Calculated properties

WC gives the Na_Ti defect in ilmenite-type zinc metatitanate (1 in every 8 substituted) (remark: doubtful: it includes the strain energy of another functional's geometry) a substitutional energy of 10.53 eV.
r2SCAN meta-GGA gives a neutral Co vacancy in MgZrCo4 (space group F-43m) (24-atom cell) a N(E) within ~0.4 eV of EF of 0.818 states/eV per atom, a spin polarization near the Fermi level of -43.14 % and a max. atomic spin moment ms of 1.675 μB.
MACE-MPA-0 (machine-learned potential) gives the (10-11) surface of Ta2Nb5Co6 (space group R-3m) (12.6 Å film) a surface formation energy of 2.53 J/m².
r2SCAN meta-GGA predicts that Pb₃Hg₃SeTeS₄ (space group Cm, no. 8) has an average nearest-neighbor distance around Te (CN = 3) of 2.946 Å and an average nearest-neighbor distance around S (CN = 3) of 2.660 Å.
r2SCAN meta-GGA gives the (112̄0) Mo₂CoNiSi₂ surface (space group R3m, no. 160) (thickness t = 3.9 Å) a N(E) within ~0.2 eV of EF of 0.782 states/eV per atom.
vdW-DF-C09 predicts that Sn substituting for Ga in Zr5Co2Ga (space group I4/mcm) (1 in 4) has a N(E) within ~0.4 eV of EF of 1.188 states/eV per atom.
DFT (PBEsol) predicts that the Hf_Lu defect in LuPtAl (space group Pnma, no. 62) (1 in every 8 substituted) has a substitutional energy of 0.57 eV.
PBEsol+SOC gives UPAs (space group P4/nmm) a total magnetic moment per atom of 0.31 μB/atom.
r2SCAN meta-GGA gives the (112̄0) CaSn₂ surface (space group R3̄m, no. 166) (thickness t = 6.6 Å) an E_vac − EF of 3.84 eV.
WC gives Hg substituting for Li in LiSbF6 (space group R-3) (1 in 4) (remark: doubtful) a substitutional energy of 4.96 eV.
MS1 gives the Ru_Mo defect (site 2 of 2) in β′-molybdenum trioxide (space group P2₁/c, no. 14) (1 in every 8 substituted) a net spin magnetization integrated over the cell of 2 μB and a max. atomic spin moment ms of 1.047 μB.
mBEEF gives the (112̄0) SrRuOsO₆ surface (space group P312, no. 149) (thickness t = 7.9 Å) (remark: doubtful) a max. atomic spin moment ms of 1.722 μB.
SevenNet-l3i5 (machine-learned potential) gives La₂Pd₂Sn (space group P4/mbm, no. 127) an E_f of -0.92 eV per atom.
HSE06 hybrid DFT gives the Sc_Te defect in a sheet of Te₂As₂Se (1 in every 24 substituted) (remark: doubtful) a CBM depth below vacuum of 4.90 eV.
r²SCAN+SOC predicts that Ti₂Pd₃Te₈Se₂ (space group P3m1, no. 156) has a N(E) within ~0.4 eV of EF of 0.570 states/eV per atom.
SevenNet-0 (machine-learned potential) predicts that Fe₁₄CoNi (space group I4/mmm, no. 139) has a G_VRH of 48.26 GPa, a polycrystalline Young's modulus (Hill) of 129.9 GPa, a highest Gamma-point phonon wavenumber of the calculated cell of 293.1 cm⁻¹, a mixing energy relative to Fe₇Co and Fe₇Ni in the P4/mmm structure of 2.601 meV atom⁻¹ and a Poisson's ratio νH in the Hill approximation of 0.346.